Within r²SCAN, rhombohedral CrCuO2 (space group R-3m, no. 166) is found to have a C66 of 77.1 GPa.